Computed values

| compound | case | functional | remark | result |
|---|---|---|---|---|
| rutile GeO2(110) fluorinated to 5.6 terminal F and 5.6 bridging F per nm² | etch step *GeF2 + *O + HF(g) + H2O(g) → *GeF2-F + *O-H + H2O(g) (HF splitting its H-F bond over GeF2 and O, with H2O as the proton's relay), initial-state d(Ge–O) = 1.84, 1.84, 1.86, 1.86 Å, d(Ge–F) = 1.92, 1.92 Å, 1.07 nm² surface cell | RPBE//r2SCAN+rVV10 | not checked against measurements; other bonds change too; sensitive to the slab's thickness | energy of reaction for infinitely separated reactants and products 2.12 eV |
| amorphous Zr2Al2O7 | reaction Al-O + HCl → Al-Cl + H-O of one molecule with one Al-O bond, at one 1.81 Å bond picked as typical, with the attacked Al bonded to 5 O, and the leaving O to 1 Al and 2 Zr at angles of 101° and 125° to the bond | rev-vdW-DF2 on r2SCAN+rVV10 geometries | the same calculation in r2SCAN+rVV10 missed its lab check on reaction energies; a learned potential made the glass; other bonds change too; the search is unsure in glasses with a metal; the molecule falls apart with no barrier; the attacked bond doesn't fully break | reaction energy ΔE referenced to the isolated molecule and the bare glass, negative if favorable 1.77 eV |
| reaction CO2* → CO* + O* on Ni-terminated δ-Ni2Si(100) (axes b < a < c) precovered with 5.7 CO per nm² | 1.05 nm² surface supercell | rev-vdW-DF2 | not checked against measurements | reaction energy with each species adsorbed separately -0.67 eV |
| low-density a-SiO2 | reaction Si-O + NH3 → Si-NH2 + H-O of one molecule with one Si-O bond, lowest located in a site search for this bond type | r2SCAN on r2SCAN+rVV10 geometries | the same calculation in r2SCAN+rVV10 missed its lab check on reaction energies; the glass is a bond-switching model | reaction energy ΔE referenced to the isolated molecule and the bare glass, negative if favorable 0.01 eV |
| the reaction CCHCCC* → CCHCC* + C* on Al/Ru-terminated RuAl(110) | - | r2SCAN+rVV10//rev-vdW-DF2 | not checked against measurements; the slab's lower magnetic state isn't used | reaction energy with each species adsorbed separately -0.58 eV |
| SiBr(a) → Br(a) + Si(a) on the Mo5Si3(110) surface terminated by Si | - | optB88-vdW//rev-vdW-DF2 | not checked against measurements | reaction energy with each species adsorbed separately -0.20 eV |
| adsorbate-free Si0.75Ge0.25(001)-(2×1) with its in-plane lattice constrained to that of Si (−1.0%) | reaction Sn (adatom) + Si (top layer) → Sn (top layer) + Si (adatom) (an adatom's exchange into the top layer), surface cell area 2.36 nm² | rev-vdW-DF2//r2SCAN+rVV10 | not checked against measurements; one random arrangement of the alloy | E_rxn 0.24 eV |
| CH3OH* dissociation to CH3O* + H* on CO/Ir(211) with 9.1 CO species/nm² | 1.09 nm² surface supercell | RPBE//rev-vdW-DF2 | not checked against measurements | reaction energy with each species adsorbed separately 0.64 eV |
| In2O3 with an amorphous structure | reaction In-O + CH3OH → In-OCH3 + H-O of one molecule with one In-O bond, one scissile bond of 2.23 Å picked for a low-energy TS, attacked In centre bearing 5 O, departing O bearing 4 In at 95°, 109° and 111° to the scissile bond | r2SCAN+rVV10 | this method missed its lab check on reaction energies; a learned potential made the glass; other bonds change too; the search is unsure in glasses with a metal; the molecule falls apart with no barrier; includes a lasting rearrangement of the glass | reaction energy ΔE referenced to the isolated molecule and the bare glass, negative if favorable 1.51 eV |
| reaction WO2Cl2* + Si* → WO2Cl* + SiCl* on Si-terminated tetragonal WSi2(112) precovered with 12.9 O per nm² | 1.24 nm² surface supercell | optB88-vdW//rev-vdW-DF2 | this method puts whole depositions too far uphill; the surface itself rearranges; an adsorbed state may be short-lived; it may split as it lands; the layer rearranges into a higher form than its reference, and a lower one may exist; may include a further rebuilding of the surface | reaction energy with each species adsorbed separately -0.30 eV |
| CH3NC(CH3)NC* → CH2NC(CH3)NC* + H* on Co(0001) | - | rev-vdW-DF2 | not checked against measurements | reaction energy with each species adsorbed separately 0.01 eV |
| amorphous GeS2 | reaction S-S + H2O → S-OH + H-S of one molecule with one S-S bond, at one 2.05 Å bond picked as typical, with the attacked S bonded to 1 S and 1 Ge, and the leaving S to 1 S and 1 Ge at an angle of 101° to the bond | r2SCAN on r2SCAN+rVV10 geometries | the same calculation in r2SCAN+rVV10 missed its lab check on reaction energies; a learned potential made the glass | reaction energy ΔE referenced to the isolated molecule and the bare glass, negative if favorable 0.88 eV |
| SiH3CH3* → SiH2CH3* + H* over Si-terminated Mo3Si(110) in the presence of 3.7 PF3 per nm² | 1.35 nm² surface supercell | optB88-vdW//rev-vdW-DF2 | not checked against measurements; the layer rearranges into a higher form than its reference, and a lower one may exist | reaction energy with each species adsorbed separately -0.04 eV |
| Ta(110) with 0.8 Cl/nm² on the terrace | etch step *TaOCl2 + *Cl → TaOCl3(g) (the Ta is an adatom, and takes Cl from the terrace), surface unit cell of 1.23 nm² | r2SCAN+rVV10 | not checked against measurements | ΔE_rxn including desorption of the products 5.44 eV; reaction energy to the adsorbed products, before desorption 0.61 eV; energy of the desorbed gaseous product relative to its adsorbed state 4.83 eV; reaction energy with the product kept adsorbed in its lowest-energy geometry found 0.46 eV; energy cost of releasing the gaseous product from its lowest adsorbed form found 4.98 eV |
| AlH(CH3)2* → Al(CH3)2* + H* on F-precovered, Al-terminated Al3Ti(110) (15.0 F/nm²) | 1.4 nm² surface supercell | RPBE//rev-vdW-DF2 | this method puts whole depositions too far uphill; the surface itself rearranges; an adsorbed state may be short-lived; the layer has a lower arrangement that the search missed; may include a further rebuilding of the surface | reaction energy with each species adsorbed separately -1.59 eV |
| the reaction Zr(MeCp)* → Zr(cyclo[C(CH3)CHCCHCH])* + H* on Al-terminated D023-ZrAl3(110) | - | RPBE//rev-vdW-DF2 | this method puts whole depositions too far uphill | reaction energy with each species adsorbed separately 0.71 eV |